Simulation summary

Compound; Symmetry; Case; Functional; Remark; Result
Zn2Ru3Ge; P2/m, monoclinic; -; PBEsol; -; "density of states within about 0.4 eV of the Fermi energy 1.007 states/eV per atom; highest zone-center phonon frequency of the computed cell 281.9 1/cm"
HgZnCo2Pt8; I4/mmm, tetragonal; -; vdW-DF2; -; "density of states within about 0.4 eV of the Fermi energy 1.024 states/eV per atom; spin polarization near the Fermi level -29.83 %; largest single-site spin moment (m_max) 1.987 μB"
GeCSi6; Pm, monoclinic; -; optPBE-vdW; -; "density of states within about 0.4 eV of the Fermi energy 0.090 states/eV per atom; highest zone-center phonon frequency of the computed cell 655.1 1/cm; enthalpy of mixing ΔH_mix from the P2/m end members GeSi3 and CSi3 13.81 meV/atom"
SnGeSi8C2; Cm, monoclinic; -; HSE06; -; "density of states within about 0.4 eV of the Fermi energy 0.111 states/eV per atom; enthalpy of mixing ΔH_mix from the P3m1 end members GeSi4C and SnSi4C 8.787 meV/atom"
Ti3ZrHf2N6; C2/m, monoclinic; -; rev-vdW-DF2; -; density of states within about 0.4 eV of the Fermi energy 0.399 states/eV per atom
Ti3TaHf2N6; R32, rhombohedral; -; r²SCAN; -; density of states within about 0.4 eV of the Fermi energy 0.354 states/eV per atom
CoMn3Rh2Ti6; I4mm, tetragonal; -; r²SCAN; -; "density of states within about 0.4 eV of the Fermi energy 0.476 states/eV per atom; G_Hill 93.08 GPa; Hill Young's modulus EH 241.9 GPa; highest zone-center phonon frequency of the computed cell 363.2 1/cm; enthalpy of mixing ΔH_mix from the P4/mmm end members Ti3RhCo2 and Ti3RhMn2 -6.033 meV/atom; Hill-averaged Poisson ratio 0.299"
KCsO2Cl; Cm, monoclinic; -; PBEsol; doubtful: the average over energy may be far from the value at the Fermi level itself, and can even change the other way; density of states within about 0.4 eV of the Fermi energy 1.049 states/eV per atom
VNi2; Cmcm; -; LDA (VWN); -; "density of states within about 0.4 eV of the Fermi energy 1.025 states/eV per atom; largest single-site spin moment (m_max) 0.000 μB"
Cu3HfSeS3; R3m, rhombohedral; -; PBEsol; -; "density of states within about 0.4 eV of the Fermi energy 0.689 states/eV per atom; G_Hill 18.58 GPa; Hill Young's modulus EH 47.75 GPa; highest zone-center phonon frequency of the computed cell 379.5 1/cm; enthalpy of mixing ΔH_mix from the P-43m end members HfCu3S4 and HfCu3Se4 -3.872 meV/atom; Hill-averaged Poisson ratio 0.285"
Sr2Ni2In3Sn3; C2; -; r2SCAN+rVV10; -; "density of states within about 0.4 eV of the Fermi energy 0.400 states/eV per atom; enthalpy of mixing ΔH_mix from the I4mm end members SrNiSn3 and SrNiIn3 -18.70 meV/atom"
Sn7Ge3PbSi; P3m1, trigonal; at 3 GPa; r²SCAN; -; density of states within about 0.4 eV of the Fermi energy 0.060 states/eV per atom
Hf2Te3Se; Cm, monoclinic; -; PBEsol; -; density of states within about 0.4 eV of the Fermi energy 0.241 states/eV per atom
Sn2Sb3As3; Fmm2, orthorhombic; -; WC; -; density of states within about 0.4 eV of the Fermi energy 0.425 states/eV per atom
Ni3CoZr8; P422, tetragonal; -; HSE06; -; "density of states within about 0.4 eV of the Fermi energy 0.769 states/eV per atom; highest zone-center phonon frequency of the computed cell 203.0 1/cm; enthalpy of mixing ΔH_mix from the I4/mcm end members Zr2Co and Zr2Ni 5.230 meV/atom"
BiSnAu3Sb; Cmcm, orthorhombic; -; HISS; doubtful: this method may have relaxed the cell to another structure than the given one; density of states within about 0.4 eV of the Fermi energy 0.345 states/eV per atom
Cu3SrS4; Cmmm, orthorhombic; -; r2SCAN+D3(BJ)-ATM; -; density of states within about 0.4 eV of the Fermi energy 0.307 states/eV per atom
Zr2TaRu6Al3; Cmmm; -; mBEEF; -; density of states within about 0.4 eV of the Fermi energy 0.383 states/eV per atom
Pd2AuNi3Cr2; Fmmm, orthorhombic; -; BEEF-vdW; -; "density of states within about 0.4 eV of the Fermi energy 1.291 states/eV per atom; spin polarization near the Fermi level 69.17 %; largest single-site spin moment (m_max) 3.068 μB; enthalpy of mixing ΔH_mix from the P4/mmm end members CrAu2Pd and CrNi2Pd 59.65 meV/atom"
SnGe4Pb7; P3m1, trigonal; -; r²SCAN; -; density of states within about 0.4 eV of the Fermi energy 0.519 states/eV per atom
SiGe; Iba2; -; TPSS; -; density of states within about 0.4 eV of the Fermi energy 0.171 states/eV per atom
Al4CuIr; P4/mcc, tetragonal; -; LDA; -; density of states within about 0.4 eV of the Fermi energy 0.408 states/eV per atom
RhMgN; P4_2/mmc, tetragonal; -; AM05; -; density of states within about 0.4 eV of the Fermi energy 0.362 states/eV per atom
CuMn; P4/mmm, tetragonal; -; LAK; -; "density of states within about 0.4 eV of the Fermi energy 0.354 states/eV per atom; largest single-site spin moment (m_max) 3.892 μB"